Calculated properties

r2SCAN predicts that zinc-blende beryllium oxide has a mean lattice thermal conductivity at 300 K of 415.8 W/(m K) and a mean lattice thermal conductivity at 300 K with a single isotope of each element of 427.4 W/(m K). As measured, BeO (P63mc) has a thermal conductivity of 250 W/(m K) (substrate).
PET-OMAD-S (machine-learned potential) predicts that KTlO2 (R3m) has a mean lattice thermal conductivity at 300 K of 4.453 W/(m K), a lattice thermal conductivity across the c axis at 300 K of 5.263 W/(m K), a lattice thermal conductivity along the c axis at 300 K of 2.833 W/(m K) and a mean lattice thermal conductivity at 300 K with a single isotope of each element of 4.464 W/(m K).